{"compound": "ruthenium–osmium neutral-atom pair in isolation", "system": "lowest electronic state found, spin-unrestricted", "method": "scalar-relativistic r2SCAN", "expectation value of S² (0.4 Å apart)": 2.50, "expectation value of S² (0.45 Å apart)": 6.01, "expectation value of S² (0.5 Å apart)": 6.01, "expectation value of S² (0.6 Å apart)": 12, "expectation value of S² (0.7 Å apart)": 12, "expectation value of S² (0.8 Å apart)": 6.32}
{"compound": "an isolated pair of neutral Ne and Zn atoms", "system": "lowest electronic state found, spin-unrestricted", "method": "scalar-relativistic r2SCAN", "expectation value of S² (2.8 Å apart)": 0.00, "expectation value of S² (3 Å apart)": 0.00}
{"compound": "iron–iridium neutral-atom pair in isolation", "system": "lowest electronic state found, spin-unrestricted", "method": "scalar-relativistic r2SCAN", "expectation value of S² (0.3 Å apart)": 0.76, "expectation value of S² (0.35 Å apart)": 0.75, "expectation value of S² (0.4 Å apart)": 3.75, "expectation value of S² (0.45 Å apart)": 3.76, "expectation value of S² (0.5 Å apart)": 3.76, "expectation value of S² (0.6 Å apart)": 3.76}
{"compound": "an isolated pair of neutral As and Se atoms", "system": "lowest electronic state found, spin-unrestricted", "method": "scalar-relativistic r2SCAN", "expectation value of S² (0.25 Å apart)": 0.75, "expectation value of S² (0.3 Å apart)": 0.75, "expectation value of S² (0.35 Å apart)": 0.75, "expectation value of S² (0.4 Å apart)": 0.75, "expectation value of S² (0.45 Å apart)": 0.75, "expectation value of S² (0.5 Å apart)": 0.75}
{"compound": "cobalt–niobium neutral-atom pair in isolation", "system": "lowest electronic state found, spin-unrestricted", "method": "scalar-relativistic r2SCAN", "expectation value of S² (1.2 Å apart)": 1.34, "expectation value of S² (1.3 Å apart)": 2.01, "expectation value of S² (1.4 Å apart)": 2.02, "expectation value of S² (1.5 Å apart)": 2.03, "expectation value of S² (1.6 Å apart)": 2.04, "expectation value of S² (1.8 Å apart)": 2.15}
{"compound": "beryllium–gold neutral-atom pair in isolation", "system": "lowest electronic state found, spin-unrestricted", "method": "scalar-relativistic r2SCAN", "expectation value of S² (1 Å apart)": 0.76, "expectation value of S² (1.1 Å apart)": 0.76, "expectation value of S² (1.2 Å apart)": 0.76, "expectation value of S² (1.3 Å apart)": 0.76, "expectation value of S² (1.4 Å apart)": 0.76, "expectation value of S² (1.5 Å apart)": 0.76}
{"compound": "palladium–tantalum neutral-atom pair in isolation", "system": "lowest electronic state found, spin-unrestricted", "method": "scalar-relativistic r2SCAN", "expectation value of S² (0.4 Å apart)": 3.76, "expectation value of S² (0.45 Å apart)": 8.76, "expectation value of S² (0.5 Å apart)": 8.75, "expectation value of S² (0.6 Å apart)": 8.75, "expectation value of S² (0.7 Å apart)": 8.75, "expectation value of S² (0.8 Å apart)": 3.96}
{"compound": "an isolated pair of neutral Si and Bi atoms", "system": "lowest electronic state found, spin-unrestricted", "method": "scalar-relativistic r2SCAN", "expectation value of S² (1.2 Å apart)": 0.76, "expectation value of S² (1.3 Å apart)": 0.76, "expectation value of S² (1.4 Å apart)": 0.76, "expectation value of S² (1.5 Å apart)": 0.76, "expectation value of S² (1.6 Å apart)": 0.76, "expectation value of S² (1.8 Å apart)": 0.76}
{"compound": "helium–germanium neutral-atom pair in isolation", "system": "lowest electronic state found, spin-unrestricted", "method": "scalar-relativistic r2SCAN", "expectation value of S² (0.7 Å apart)": 2.01, "expectation value of S² (0.8 Å apart)": 2.01, "expectation value of S² (0.9 Å apart)": 2.01, "expectation value of S² (1 Å apart)": 2.01, "expectation value of S² (1.1 Å apart)": 2.01, "expectation value of S² (1.2 Å apart)": 2.01}
{"compound": "aluminum–tungsten neutral-atom pair in isolation", "system": "lowest electronic state found, spin-unrestricted", "method": "scalar-relativistic r2SCAN", "expectation value of S² (1.2 Å apart)": 3.77, "expectation value of S² (1.3 Å apart)": 3.77, "expectation value of S² (1.4 Å apart)": 3.77, "expectation value of S² (1.5 Å apart)": 3.77, "expectation value of S² (1.6 Å apart)": 3.78, "expectation value of S² (1.8 Å apart)": 3.80}
{"compound": "nitrogen–titanium neutral-atom pair in isolation", "system": "lowest electronic state found, spin-unrestricted", "method": "scalar-relativistic r2SCAN", "expectation value of S² (0.35 Å apart)": 0.75, "expectation value of S² (0.4 Å apart)": 0.75, "expectation value of S² (0.45 Å apart)": 3.75, "expectation value of S² (0.5 Å apart)": 3.75, "expectation value of S² (0.6 Å apart)": 3.75, "expectation value of S² (0.7 Å apart)": 3.75}
{"compound": "beryllium–molybdenum neutral-atom pair in isolation", "system": "lowest electronic state found, spin-unrestricted", "method": "scalar-relativistic r2SCAN", "expectation value of S² (1.4 Å apart)": 2.17, "expectation value of S² (1.5 Å apart)": 2.17, "expectation value of S² (1.6 Å apart)": 6.24, "expectation value of S² (1.8 Å apart)": 6.30, "expectation value of S² (2 Å apart)": 12.02, "expectation value of S² (2.2 Å apart)": 12.03}